With DFT (r2SCAN), we obtain for YPd$_2$Al (Fm$\bar{3}$m, no. 225) a solar absorptance α$_s$ (flat surface) of 32 %, a −ε$_1$/ε$_2$ at 633 nm of 1.47, a reflectance at 633 nm of 69 % and a visible light transmittance of a film 10 nm thick of 62 %. With DFT (r2SCAN), we obtain for LiZn$_2$ (Cmcm, no. 63) a solar absorptance α$_s$ (flat surface) of 28 %, a −ε$_1$/ε$_2$ at 250 nm of 1.82, a reflectance at 250 nm of 72 %, a visible light transmittance of a film 10 nm thick of 25 % and a reflectance difference between polarizations at 250 nm of 6 points. Calculations on KPt2As2 (C2/m) with r²SCAN+rVV10 yield a solar absorptance α$_s$ (flat surface) of 56 %, a ratio of the second-largest to the largest principal plasma energy of 0.66 and a volume-normalized absorption cross-section of a small spherical particle in water, averaged over λ = 400–700 nm of 17.1 μm² per μm³. With r²SCAN+rVV10, we obtain for YSbTe (P4/nmm, no. 129) a solar absorptance α$_s$ (flat surface) of 51 %, a −ε$_1$/ε$_2$ at 633 nm of 0.00 and a reflectance at 633 nm of 37 %. Calculations on CaAgZn (Pnma, no. 62) with DFT (r2SCAN) yield a solar absorptance α$_s$ (flat surface) of 27 %, a −ε$_1$/ε$_2$ at 350 nm of 1.19, a reflectance at 350 nm of 58 %, a visible light transmittance of a film 10 nm thick of 31 % and a reflectance difference between polarizations at 350 nm of 22 points. Calculations on hexagonal TiB$_2$ with DFT (r2SCAN) yield a solar absorptance α$_s$ (flat surface) of 42 %, a −ε$_1$/ε$_2$ at 633 nm of 0.00, a reflectance at 633 nm of 57 % and a visible light transmittance of a film 10 nm thick of 21 %. Calculations on In$_3$SbTe$_2$ (P$\bar{3}$m1, no. 164) with DFT (r2SCAN) yield a solar absorptance α$_s$ (flat surface) of 41 %, a −ε$_1$/ε$_2$ at 800 nm of 0.00, a reflectance at 800 nm of 38 %, a visible light transmittance of a film 10 nm thick of 16 %, a reflectance difference between polarizations at 800 nm of 12 points and a ratio of the second-largest to the largest principal plasma energy of 0.97. With DFT (r2SCAN), we obtain for CaMgPd (Pnma, no. 62) a solar absorptance α$_s$ (flat surface) of 30 %, a −ε$_1$/ε$_2$ at 633 nm of 1.24, a reflectance at 633 nm of 74 % and a visible light transmittance of a film 10 nm thick of 40 %. With DFT (r2SCAN), we obtain for Ca$_2$Cu$_6$As$_5$ (I4/mmm, no. 139) a solar absorptance α$_s$ (flat surface) of 53 %, a −ε$_1$/ε$_2$ at 555 nm of 0.00, a reflectance at 555 nm of 48 %, a visible light transmittance of a film 10 nm thick of 34 %, a reflectance difference between polarizations at 555 nm of 29 points and a ratio of the second-largest to the largest principal plasma energy of 1. Calculations on half-Heusler MgCuSb with DFT (r2SCAN) yield a solar absorptance α$_s$ (flat surface) of 57 %, a −ε$_1$/ε$_2$ at 800 nm of 0.00, a reflectance at 800 nm of 41 %, a visible light transmittance of a film 10 nm thick of 24 %, a reflectance difference between polarizations at 800 nm of 0 points and a ratio of the second-largest to the largest principal plasma energy of 1. With r²SCAN+rVV10, we obtain for NbSe$_3$ (Immm, no. 71) a solar absorptance α$_s$ (flat surface) of 58 %, a −ε$_1$/ε$_2$ at 633 nm of 0.00 and a reflectance at 633 nm of 38 %. With DFT (r2SCAN), we obtain for Lu$_3$Pd$_2$PtPb$_3$ (P$\bar{6}$2m, no. 189) a solar absorptance α$_s$ (flat surface) of 44 %, a −ε$_1$/ε$_2$ at 633 nm of 0.00, a reflectance at 633 nm of 60 % and a visible light transmittance of a film 10 nm thick of 26 %. With DFT (r2SCAN), we obtain for CaGeSb$_2$ (P4/mmm, no. 123) a solar absorptance α$_s$ (flat surface) of 20 %, a −ε$_1$/ε$_2$ at 532 nm of 1.44, a reflectance at 532 nm of 79 %, a visible light transmittance of a film 10 nm thick of 19 % and a reflectance difference between polarizations at 532 nm of 5 points. With r²SCAN+rVV10, we obtain for ThAsN (P4/nmm) a solar absorptance α$_s$ (flat surface) of 41 %, a −ε$_1$/ε$_2$ at 633 nm of 1.57 and a reflectance at 633 nm of 66 %. Calculations on Na$_5$In$_2$S$_2$ (Cmcm, no. 63) with r²SCAN+rVV10 yield a solar absorptance α$_s$ (flat surface) of 49 %, a −ε$_1$/ε$_2$ at 633 nm of 0.49, a reflectance at 633 nm of 56 %, a visible light transmittance of a film 10 nm thick of 60 %, a reflectance difference between polarizations at 633 nm of 41 points and a ratio of the second-largest to the largest principal plasma energy of 0.95. Calculations on InTe$_2$ (P$\bar{3}$m1, no. 164) with DFT (r2SCAN) yield a solar absorptance α$_s$ (flat surface) of 40 %, a −ε$_1$/ε$_2$ at 250 nm of 0.30, a reflectance at 250 nm of 43 %, a visible light transmittance of a film 10 nm thick of 16 % and a reflectance difference between polarizations at 250 nm of 8 points.